First-principles data

DFT (r2SCAN) run on LiAg3F6 (R-3) finished: volume = 13 Å^3/atom
DFT-PBE run on CrVO4-type aluminum phosphate finished: calculated E_g^dir = 5.05 eV
DFT (r2SCAN) run on CsGaTeS (Immm) finished: ΔE_f = -1.1 eV/atom
DFT-PBE run on NaCr3Se3S2 (P2_1/m) finished: volumetric mass density = 4.45 g/cm3, cohesive energy (E_coh) = 3.79 eV/atom
hybrid DFT (HSE06) run on IrTe6F3 (R-3c) finished: calculated energy band gap = 1.9 eV
DFT (r2SCAN) run on KGaCr2O8 (C2/m) finished: ΔE_f = -2.0 eV/atom
hybrid DFT (HSE06) run on TiIrP (P6_3mc) finished: calculated energy band gap = 0.1 eV
r²SCAN+rVV10 run on NiCoO(PO4) (C2/c) finished: volumetric mass density = 4.73 g/cm3, E_compound − E_competing phases = 29 meV/atom, cohesive energy (E_coh) = 5.26 eV/atom
hybrid DFT (HSE06) run on sodium lanthanum oxide (R-3m) finished: calculated E_g^dir = 5.86 eV
DFT-PBE run on K3CrSe3 (P63/mcm) finished: maximum atomic magnetic moment μ_max = 2.82 μ_B, μ_0M = 0.00 T, ferromagnetic stabilization energy relative to the lowest competing magnetic order = -56 meV per magnetic atom
r²SCAN+rVV10 run on Nb4Te17I4 (C2/c) finished: ΔE_f = -0.4 eV/atom
DFT (r2SCAN) run on Fe2Co4BeAs (P4/mmm) finished: volume = 11 Å^3/atom
r²SCAN+U run on MnCrF7 (Imma) finished: calculated E_g^dir = 2.17 eV
DFT (r2SCAN) run on lead sulfide (P2_1/m) finished: net magnetic moment μ = 0.0 Bohr magnetons per atom
r²SCAN+D4 run on TiIBr2 (Cmcm) (remark: the magnetic order is undecided) finished: net magnetic moment μ = 0.2 Bohr magnetons per atom
hybrid DFT (HSE06) run on nickel diphosphide (Pnma) finished: calculated energy band gap = 0.9 eV; vs lab value: NiP2 (monoclinic, C2/c): band gap 0.5 eV (polycrystal, thermal gap, extrapolated to 0 K, resistivity versus temperature)
r²SCAN+rVV10 run on BaCa2P2 (P-3m1) finished: ΔE_f = -1.4 eV/atom
DFT (r2SCAN) run on Al6C3N2 (R-3m) finished: volumetric mass density = 3.04 g/cm3, E_compound − E_competing phases = 101 meV/atom, cohesive energy (E_coh) = 5.54 eV/atom; vs lab value: density 3.076 g/cm³ (X-ray density, X-ray diffraction)
hybrid DFT (HSE06) run on LiCu2O2 (Pnma) finished: calculated E_g^dir = 2.56 eV
r²SCAN+rVV10 run on BiF5 (P4/nbm) finished: volumetric mass density = 7.75 g/cm3, E_compound − E_competing phases = 216 meV/atom, cohesive energy (E_coh) = 2.93 eV/atom, N(E_F) = 0.13 per eV per atom; vs lab value: BiF5 (I4/m): density 5400 kg/m³, or 5.4 g/cm³ (298 K)
a learned potential, which relaxed it where DFT didn't run on Fe2VO5 (I4_1/amd) finished: equilibrium volume predicted by a machine-learned interatomic potential = 12.16 Å^3/atom, energy of formation from structural optimisation using only a machine-learning force field = -1.936 eV/atom, energy above hull after MLIP-only relaxation = 93 meV/atom
hybrid DFT (HSE06) run on BaSr2F6 (P-3m1) finished: calculated E_g^dir = 8.87 eV, volumetric mass density = 4.49 g/cm3, E_compound − E_competing phases = 14 meV/atom
r²SCAN+U+rVV10 run on K2MoBr4 (P4/mmm) finished: maximum atomic magnetic moment μ_max = 2.86 μ_B, μ_0M = 0.00 T, ferromagnetic stabilization energy relative to the lowest competing magnetic order = -68 meV per magnetic atom
r²SCAN+U run on Cs2K2Ti3F12 (C2/m) (remark: the magnetic order is undecided) finished: maximum atomic magnetic moment μ_max = 1.43 μ_B, μ_0M = 0.15 T, ferromagnetic stabilization energy relative to the lowest competing magnetic order = 0.0 meV per magnetic atom